DFT results

When the reaction RuO4 → RuO3* + O* at a full inhibitor layer of isopropanol (bound by iPrOH → C3H7O* + ½ H2; 3.4 per nm²) on bare Cu(111) (1.48 nm² cell, gas at 10 Pa) is calculated with transition-state theory on optB88-vdW//r2SCAN+rVV10 (remark: not checked against measurements; the inhibitors move aside, over an unknown barrier; the product can fall back, so it assumes a further step that takes 1 s; with estimated vibrations), the log10 of the net rate per site in s⁻¹, ignoring competing reactions (150 °C) is -2.8, the log10 of the net rate per site in s⁻¹, ignoring competing reactions (250 °C) is -2.2 and the log10 of the net rate per site in s⁻¹, ignoring competing reactions (350 °C) is -1.7.
When H2O adsorbed on a full inhibitor layer of pyrrole (bound by pyrrole → C4H4N* + ½ H2; 4.7 per nm²) on bare tungsten(110) (cell footprint 1.48 nm², gas pressure set to 10 Pa) is calculated with transition-state theory on r2SCAN+rVV10 (remark: this method missed its lab check on layers' densities and losses), the log10 of the equilibrium fractional coverage by the intact molecule, ignoring reactions (250 °C) is -6.7.
When the reaction Si(NCO)4 → Si(NCO)3* + NCO* on bare ruthenium(0001) (cell footprint 1.01 nm², gas pressure set to 10 Pa) is calculated with transition-state theory on rev-vdW-DF2//r2SCAN+rVV10 (remark: this method missed its lab check on sticking probabilities; a lower path may exist; the product can fall back, so it assumes a further step that takes 1 s), the log10 of the net rate per site in s⁻¹, ignoring competing reactions (150 °C) is -1.7, the log10 of the net rate per site in s⁻¹, ignoring competing reactions (250 °C) is -1.0, the log10 of the net rate per site in s⁻¹, ignoring competing reactions (350 °C) is -0.7 and the log10 of the net rate per site in s⁻¹, ignoring competing reactions (450 °C) is -2.2.
When an inhibitor layer of aniline (bound by aniline + OH* → C6H6N* + H2O) on m-HfO2(-111) with surface hydroxyls present as bridging OH (2.3 nm⁻²) and terminal OH (2.3 nm⁻²) (1.31 nm² surface unit cell) is calculated with HSE06-D3(BJ)//r2SCAN+rVV10 (remark: r2SCAN+rVV10 missed its lab check on layers' densities and losses), the reaction energy per added molecule (from 0 to 0.8 per nm²) is -0.04 eV.
We ran transition-state theory on HSE06-D3(BJ)//r2SCAN+rVV10 on the reaction O-H* + Ru(EtCp)(NC4H4) → O-Ru(NC4H4)* + EtCpH (Ru(EtCp)(NC4H4) = (ethylcyclopentadienyl)(pyrrolyl)ruthenium) on non-crystalline SiO2 with 4.1 surface OH groups per square nanometer (cell footprint 1.45 nm², gas pressure set to 10 Pa) (remark: r2SCAN+rVV10 missed its lab check on sticking probabilities; a lower path may exist; an upper limit; one patch of a glass that a learned potential made; the adsorbed and transition states count from slightly different forms of the surface; the reference surface relaxed to a lower form; the slab has a lower form) and found that its log10 of the net rate per site in s⁻¹, ignoring competing reactions (150 °C) is -19.9, its log10 of the net rate per site in s⁻¹, ignoring competing reactions (250 °C) is -12.6, its log10 of the net rate per site in s⁻¹, ignoring competing reactions (350 °C) is -9.6 and its log10 of the net rate per site in s⁻¹, ignoring competing reactions (450 °C) is -7.7.
When Si2Cl6 adsorbed on a full inhibitor layer of butanethiol (bound by BuSH → C4H9S* + ½ H2; 5.6 per nm²) on pristine TiN(100) (cell footprint 1.78 nm², gas pressure set to 10 Pa) is calculated with transition-state theory on optB88-vdW//r2SCAN+rVV10 (remark: not checked against measurements; the reference layer relaxed to a lower form; with estimated vibrations), the log10 of the equilibrium fractional coverage by the intact molecule, ignoring reactions (400 °C) is -9.8.